Calculated properties

## amorphous In-Ga-Zn-O (In:Ga:Zn = 2:1:3), O atom (bonded to 3 In and 1 Ga at 1.87 to 2.23 Å), defect-free quenched configuration #3
r²SCAN results
remark: such values missed their lab check; a learned potential made the glass
electric quadrupole coupling constant C_Q of the O-17 nucleus: 3.53 MHz
asymmetry parameter of the nuclear quadrupole interaction: 0.46

## bare cubic TaN(100), distorted, etch step XeF2(g) → 2 F (each on 1 Ta) + Xe (near the surface, with no covalent bond to it) (XeF2 breaking its Xe-F bond), A = 1.54 nm² per surface cell
r2SCAN+rVV10 results
remark: not checked against measurements; its electronic state is in doubt; the ideal slab's distortion is peculiar to this cell
energy of the product relative to the separated reactants: -8.87 eV

## RhSi (Pnma), phosphorus at an interstitial site ($\mathrm{P_{i}}$), host Si forced off its site and replaced there by P, exposed to 1 bar PH$_{3}$ + 1 bar H$_{2}$, compound formation suppressed
r2SCAN+rVV10 on rescaled r2SCAN geometries results
remark: not checked against measurements; the lowest interstitial has a host atom off its site, which may take a high barrier to reach; in the undisturbed crystal it would dissolve less, bind to vacancies more strongly and perhaps move faster
base-10 logarithm of the solid solubility of phosphorus at 100 °C in atoms per matrix atom: -30.2
base-10 logarithm of the solid solubility of phosphorus at 400 °C in atoms per matrix atom: -16.3
base-10 logarithm of the solid solubility of phosphorus at 800 °C in atoms per matrix atom: -9.7

## missing O atom near the interface of a HfO$_{2}$ film on GaN(0001), GaN(0001)/a-HfO$_{2}$, Ga face, interface 1, 3.3 Å into a-HfO$_{2}$, site coordinated by 4 Hf
HISS results
remark: one site in one model; not converged with the cell's size; the same calculation in HSE06 missed its lab check
Hubbard U of the defect level, U_eff, with q = 0 as the middle charge state: 1.01 eV
Hubbard U of the defect level, U_eff, with q = -1 as the middle charge state: -0.04 eV

## SiH2(NHtBu)2 adsorbed on Si0.5Ge0.5(100), with OH on each dimer's Si and H on its Ge, on alternate sides of the row, coverage 0.41 per nm², intact
r2SCAN+rVV10 results
remark: one random arrangement of the alloy
smallest H-acceptor separation among surface-donated O-H···N hydrogen bonds: 1.79 Å
maximum change in C–N bond length upon adsorption: 0.038 Å
maximum change in Si–N bond length upon adsorption: 0.034 Å
maximum change in N–H bond length upon adsorption: 0.011 Å

## C on Si's site near the interface of nitrided SiO2 on the polar faces of 4H-SiC, 3.2 Å into the 4H-SiC from interface 1, the Si face, (0001), of 4H-SiC against nitrided SiO2, at a site bonded to 4 C
TASK results
remark: one site in one model; the same calculation in HSE06 missed its lab check
Hubbard U of the defect level, U_eff, with q = 0 as the middle charge state: 1.87 eV

## unsupported 6-cation-layer (010) slab cleaved from ferroelectric o-Hf$_{0.5}$Zr$_{0.5}$O$_{2}$ (Pca21), 1:1 replacement of O with NH on both faces, 1 per face per 27 Å² cell, Hf and Zr occupying alternate planes, polar along c
r2SCAN on r2SCAN+rVV10 geometries results
remark: not checked against measurements; the bare film is only metastable
E(products) − E(reactants) per O replaced by NH when the bare slab reacts with NH$_{3}$ and liberates H$_{2}$O: 1.169 eV

## GaAs, arsenic-nitrogen pair ($\mathrm{As_{Ga}}$–$\mathrm{N_{As}}$), most stable geometry for each charge state
r²SCAN results
P$_{min}$ (q = 0), lowest principal value of the elastic dipole tensor P$_{ij}$ (P > 0 for expansion): -13.8 eV
P$_{2}$ (q = 0), elastic dipole tensor eigenvalue with P$_{1}$ ≤ P$_{2}$ ≤ P$_{3}$ (positive for expansion): -13.8 eV
maximum eigenvalue of the elastic dipole tensor P$_{ij}$ for q = 0 (positive = expansive): 4.5 eV

## SiH$_{3}$CH$_{3}$* → SiH$_{2}$CH$_{3}$* + H* on the Si-terminated CoSi$_{2}$(111) surface with 0.7 iPr-DAD/nm² preadsorbed, 1.49 nm² cell, iPr-dad: 1,4-diisopropyl-1,4-diazabutadiene
optB88-vdW//rev-vdW-DF2 results
remark: the same calculation in rev-vdW-DF2 missed its lab check on clean surfaces' barriers; DFT didn't follow the whole path; an earlier saddle may be higher; the clean surface's cell may differ in width
TS energy shift, covered minus clean surface, gas-referenced: -0.38 eV

## cubic diamond (C), platinum substitutional ($\mathrm{Pt_{C}}$), charge -2, spin 1, about C3v symmetry, nucleus: Pt with 7 C at 1.89 to 2.52 Å, part of the defect and with the most spin
DD-PBE0 on HSE06 geometries results
remark: transition-metal guests' couplings missed their lab check; the ground state is unsure; much of the isotropic part may be the PAW potential's error; the orbital term is left out, and may be large
¹⁹⁵Pt isotropic hyperfine constant: -390 MHz

## CHCCHO* → CHCCH* + O* on Rh(100)
harmonic transition-state theory on r2SCAN+rVV10//rev-vdW-DF2 results
remark: the same calculation in rev-vdW-DF2 missed its lab check on barriers
log₁₀ of the forward rate constant k$_{f}$ (s⁻¹) at 200 °C: 0.3
log₁₀ of the forward rate constant k$_{f}$ (s⁻¹) at 300 °C: 2.6
log₁₀ of the forward rate constant k$_{f}$ (s⁻¹) at 400 °C: 4.2
log10 of the backward rate constant in site⁻¹ s⁻¹ at 300 °C and unit coverages: 2.4
log10 of the probability of reaction per surface impingement from the gas at 300 °C: 0.0

## SiH$_{3}$CH$_{3}$ adsorbed on the Si-terminated (111) face of NiSi$_{2}$ after preadsorption of 5.2 CH$_{3}$ species per nm², lateral cell area: 1.15 nm²
RPBE//rev-vdW-DF2 results
remark: the same calculation in rev-vdW-DF2 missed its lab check on clean surfaces
energy of adsorption (negative = exothermic): 0.28 eV
adsorption energy relative to that on the clean surface (positive = destabilized): 0.14 eV

## Si vacancy near the Al$_{2}$O$_{3}$/4H-SiC(0001) interface, Si-face 4H-SiC (0001) with Al$_{2}$O$_{3}$, interface 1, site 0.8 Å inside the 4H-SiC bonded to 3 C atoms and 1 O atoms
HISS results
remark: one site in one model; the defect moves or rebonds away from this site; not converged with the cell's size; the same calculation in HSE06 missed its lab check
+2/-4 trap level above the valence band edge of 4H-SiC: 1.90 eV

## the aqueous cleavage of the Si-O bond of Si(OH)3-OSi(OH)2F (a cluster model of SiO2) by water, 3 further explicit waters, in pure water, associative path
r2SCAN-D4/SMD//B3LYP-D4 results
remark: this method missed its lab check; in ωB97M-V/SMD it lies below a neighboring minimum, so is no barrier from that side
ΔG of TS2 vs. separated reactants (H transfer, 25 °C): 58.6 kJ mol⁻¹
Gibbs energy ΔG at 25 °C of transition state 3 (silicon–oxygen bond cleavage accompanied by hydrogen transfer) referenced to infinitely separated reactants: 59.3 kJ mol⁻¹

## antipolar orthorhombic (Pbca) Hf0.75Zr0.25O2 with Mg on 3.12% of the cation sites and compensating vacancies on 1.56% of the O sites, stress-free, one quasi-random Hf23Zr8MgO63 cell
HSE06 on r2SCAN+rVV10 geometries results
remark: not checked against measurements
ΔE relative to the polar Pca2_1 phase: -10.8 meV per formula unit

## β-Si$_{3}$N$_{4}$(0001) functionalized with NH$_{2}$ at 6.0/nm² and NH at 6.0/nm², band of the rock of CH3 bonded to Si (the higher in wavenumber of 2 such; 2 modes per cell) at the reacting site after the step N-H* + SiMe2(NMe2)2 → N-SiMe2(NMe2)* + HNMe2, A$_{cell}$ = 1.5 nm²
GGA-PBEsol results
remark: such values missed their lab check in r2SCAN+rVV10; the product may have lower forms
intensity-weighted average harmonic wavenumber: 816 cm⁻¹

## Ru (P63/mmc), Mn-C pair (Mn on Ru's site and interstitial C), 96-site supercell, 4.50 Å apart, sharing 1 host neighbour, C beside 6 Ru
PBEsol on rescaled r2SCAN geometries results
remark: not checked against measurements; the functionals find different magnetic states
E$_{bind}$ (> 0 attractive, < 0 repulsive): 0.062 eV

## Ga vacancy point defect near the junction of GaN(0001) and Al$_{0.5}$Ga$_{0.5}$N lattice-coherent with it in the plane, 1.0 Å inside GaN from its Ga-polar (0001) interface with Al$_{0.5}$Ga$_{0.5}$N (interface 1), bonded to 4 N
HSE results
remark: one site in one model; a broken-symmetry spin state; this method missed its lab check
Hubbard U of the defect level, U_eff, with q = 0 as the middle charge state: 0.71 eV

## InGaZnO$_{4}$ (amorphous, low density, 4.75 g/cm³), Ga atom (bonded to 4 O; 2.08 Å from the defect) at an O vacancy (charge +2; the missing O was bonded to 2 In and 1 Ga; nearest metals Ga at 2.1 Å, In at 2.3 Å, In at 3.2 Å, In at 3.2 Å and Zn at 4.0 Å)
LAK on r2SCAN geometries results
remark: such values missed their lab check; a learned potential made the glass; includes a lasting rearrangement of the glass
nuclear quadrupole coupling constant C_Q of ⁷¹Ga: 22.9 MHz

## α-Al$_{2}$O$_{3}$(0001) hydroxylated to 15.3 bridging OH/nm², reaction O-H* + SiI4 → O-SiI3* + HI (first ligand exchange), lateral cell size 1.37 nm²
transition-state theory on r2SCAN+rVV10 results
remark: this method missed its lab check on barriers
log_10 r for barrier crossing from the gas phase (r in s⁻¹ per unoccupied site, p = 1 Torr, T = 100 °C): -10.1
log_10 r for barrier crossing from the gas phase (r in s⁻¹ per unoccupied site, p = 1 Torr, T = 200 °C): -7.9
log_10 r for barrier crossing from the gas phase (r in s⁻¹ per unoccupied site, p = 1 Torr, T = 300 °C): -6.4
log_10 r for barrier crossing from the gas phase (r in s⁻¹ per unoccupied site, p = 1 Torr, T = 400 °C): -5.4
log10 k for the surface reaction of the adsorbed reactant (k in s⁻¹, 100 °C): -5.0
log10 k for the surface reaction of the adsorbed reactant (k in s⁻¹, 200 °C): -1.2

## Ta$_{2}$N (P-31m), molybdenum at an interstitial site ($\mathrm{Mo_{i}}$)
RPBE on r2SCAN geometries results
remark: not checked against measurements
Mo defect formation energy (reference: elemental bulk Mo): 6.99 eV

## H-covered InN(0001), reaction SiH2(g) + H* → SiH3* (insertion in a surface bond) at a surface In atom, H on three top atoms in four, 1.30 nm² cell
rev-vdW-DF2//r2SCAN+rVV10 results
remark: not checked against measurements; a structure isn't fully relaxed; the path's product lies well above the lowest
E(product) − E(separated reactants): -1.97 eV

## aqueous-phase Si-N cleavage by HF + HCl in Si(NHSiH$_{3}$)F$_{2}$-NHSiH$_{3}$ (SiN cluster model), with 3 extra water molecules treated explicitly, 1 mol L⁻¹ preassembled etchant, via an associative pathway
B3LYP-D4/C-PCM results
remark: this method missed its lab check; ωB97M-V's Si-N barriers are far below those from measured etch rates
Gibbs free energy increase at 25 °C between the two points that define the ωB97M-V barrier: 52.5 kJ mol⁻¹

## amorphous indium zinc oxide with an atomic In:Zn ratio of 2:1, O atom (bonded to 4 In; 2.83 Å from the defect) at interstitial H (charge +1; as a hydroxyl; nearest metals Zn at 2.4 Å, In at 2.6 Å, In at 2.8 Å, In at 2.8 Å and In at 3.4 Å)
r²SCAN results
remark: such values missed their lab check; a learned potential made the glass; includes a lasting rearrangement of the glass
electric quadrupole coupling constant C_Q of the O-17 nucleus: 2.12 MHz
asymmetry parameter of the nuclear quadrupole interaction: 0.40

## dissociation of adsorbed SiH$_{2}$I$_{2}$ into adsorbed SiHI$_{2}$ and H on Br-covered, Si-terminated tetragonal WSi$_{2}$(112) (6.4 Br nm⁻²), lateral cell area: 1.24 nm²
harmonic transition-state theory on rev-vdW-DF2 results
remark: this method missed its lab check on clean surfaces' barriers; the surface itself rearranges; the layer has a lower arrangement that the search missed; the layer rearranges into a higher form than its reference, and a lower one may exist
log₁₀ of the forward rate constant k$_{f}$ (s⁻¹) at 200 °C: -4.8
log₁₀ of the forward rate constant k$_{f}$ (s⁻¹) at 300 °C: -1.7
log₁₀ of the forward rate constant k$_{f}$ (s⁻¹) at 400 °C: 0.4

## adsorbed HfF$_{4}$ on Hf/N-terminated HfN(100)
detailed balance with unit sticking on optB88-vdW//rev-vdW-DF2 results
remark: the same calculation in rev-vdW-DF2 missed its lab check on binding energies
log10 k$_{des}$(200 °C) in s⁻¹: -19.0
log10 k$_{des}$(300 °C) in s⁻¹: -12.7
log10 k$_{des}$(400 °C) in s⁻¹: -8.4

## RuAl (Pm-3m), random substitution of ruthenium by zinc, concentration 12% on the ruthenium sublattice, 6.1 per 100 sites overall
GGA-PBEsol results
density of states at the Fermi level: 0.59 states/(eV atom)

## Si, platinum-lithium pair ($\mathrm{Pt_{Si}}$–$\mathrm{Li_{i}}$), charge -1, spin 1, about Cs symmetry, nucleus: Si with 4 Si at 2.35 to 2.37 Å, 3.7 Å from the atom with the most spin, mean of 2 alike
PBEsol on HSE06 geometries results
remark: the ground state is unsure; sensitive to the k-mesh; rough, as it's sensitive to the k-mesh; the isotropic part lacks core polarization
²⁹Si Fermi contact term: -10.7 MHz
axial spin-dipolar term b of the ²⁹Si A-tensor (A∥ = a$_{iso}$ + 2b): -1.31 MHz

## RuSi (Pm-3m), Ir migration by the vacancy mechanism, on Ru's site, paired with a vacancy of Ru
r²SCAN results
remark: not checked against measurements
binding energy of the solute–vacancy pair (positive values mean binding): 0.26 eV

## initially bare ZrN(100), after adsorbing 2.4 O per nm², removal of one surface atom as ZrO2(g), 0.84 nm² cell
rev-vdW-DF2//r2SCAN+rVV10 results
remark: not checked against measurements; a rebuilt layer, which a real surface needn't reach; an upper bound
energy of removal at the most favourable site found, using surface ligands where any are needed: 6.63 eV

## cubic Y$_{2}$O$_{3}$, aluminum-vacancy pair ($\mathrm{Al_{Y}}$–$\mathrm{V_{O}}$), charge -1, spin 1/2, on the Y site with 6 O at a mean 2.28 Å, about C1 symmetry, nucleus: Al with 2 O at 1.80 to 1.81 Å, part of the defect, 3.31 Å from the atom with the most spin
HSE results
remark: the isotropic part lacks core polarization
smallest-magnitude principal value of the ²⁷Al hyperfine tensor: -83.6 MHz
intermediate-magnitude principal value of the ²⁷Al hyperfine tensor: -124 MHz
²⁷Al principal hyperfine constant A$_{ii}$ (largest in magnitude): -143 MHz

## amorphous indium gallium oxide with an atomic In:Ga ratio of 1:5, O atom (bonded to 3 Ga at 1.88 to 1.96 Å), defect-free quenched configuration #8
r²SCAN results
remark: such values missed their lab check; a learned potential made the glass
electric quadrupole coupling constant C_Q of the O-17 nucleus: 4.82 MHz
asymmetry parameter of the nuclear quadrupole interaction: 0.31